RPBE on r2SCAN geometries run on Si(100)-(2×1):Cl with one Cl per dimer Si atom, one impact of a neutral 15 eV Ar atom, incident along the normal, aimed at a point 0.1 Å from the middle of the widest gap between the top atoms, on a line that passes 1.90 Å from Si 1.2 Å below the top and 0.15 Å from Si 2.5 Å below the top, slab at 0 K (remark: not checked against measurements; one trajectory, not a mean) finished: post-impact energy of the relaxed slab and all species leaving it, kinetic energy excluded, with respect to the original slab and the isolated projectile = 4.74 eV
PBEsol on r2SCAN geometries run on fluorinated (1̄11) surface of monoclinic HfO₂ with 18.3 fluorine atoms per square nanometer, one impact of a neutral 5 eV Cl atom, incident along the normal, on a line that passes 1.14 Å from F 1.0 Å above the top and 1.30 Å from Hf 0.5 Å below the top, slab at 0 K (remark: not checked against measurements; one trajectory, not a mean; too near zero to tell its sign) finished: post-impact energy of the relaxed slab and all species leaving it, kinetic energy excluded, with respect to the original slab and the isolated projectile = 0.04 eV